{"formula": "Si0.5Ge0.5(100)(2×1) surface with one hydrogen atom bonded to each end of every dimer", "case": "Al atom (bonded to H and 3 Cl) of intact adsorbed AlCl3, coverage 0.82 per nm²", "xc": "r²SCAN ΔSCF on r²SCAN+rVV10 geometries", "remark": "its lab check passed, but had no case like this; one random arrangement of the alloy; its calibration, in a metal, may not carry over", "aluminum 2p3/2 ionisation energy referred to the adsorbate-free surface's vacuum level after calibration against a single measured line [eV]": 79.64}
{"formula": "gaseous Zn(iPr-amd)(C2H5)", "case": "iPr-amd: N,N'-diisopropylacetamidinate", "xc": "PBE0-D3(BJ)", "zinc-carbon bond length (central atom to ligand atom) [Å]": 1.945, "minimum Zn–N distance between the central atom and the ligands [Å]": 2.012, "longest distance from the central Zn to a coordinated N [Å]": 2.045, "IAO charge on the central Zn [e]": 1.27, "atoms-in-molecules (AIM) charge of the central Zn [e]": 0.99}